{"formula": "Na2O", "sg": "Pn-3m", "xc": "HSE06", "theoretical band gap [eV]": 1.75}
{"formula": "HfNi12Ga3", "sg": "P4/mmm", "case": "+2% biaxial strain in the (001) plane, other dimensions held", "xc": "PBE", "net magnetic moment [μB per atom]": 0.00}
{"formula": "YAlO3", "sg": "R32", "case": "-1.2% uniaxial strain along [1-100]", "xc": "r²SCAN", "remark": "doubtful", "hole mass (harmonic mean over directions) [m_e]": 1.681}
{"formula": "rhombohedral LiY3Pd2Zn2", "sg": "R-3m", "xc": "SevenNet-0 (machine-learned potential)", "bulk modulus [GPa]": 58}
{"formula": "monoclinic ordered Ge0.375Si0.625", "sg": "Cm", "xc": "LDA", "remark": "doubtful: it includes the strain energy of another functional's geometry", "formation energy [eV per atom]": 0.01}
{"formula": "monoclinic Ti8CN3", "sg": "P2/m", "xc": "r²SCAN", "volume [Å³ per atom]": 12.5}
{"formula": "monoclinic TiTaVSi6", "sg": "P2", "xc": "SevenNet-l3i5 (machine-learned potential)", "volume [Å³ per atom]": 14.0}
{"formula": "SrCeO3", "sg": "P3m1", "case": "-4.5% biaxial strain in the (0001) plane", "xc": "r²SCAN", "theoretical band gap [eV]": 2.33}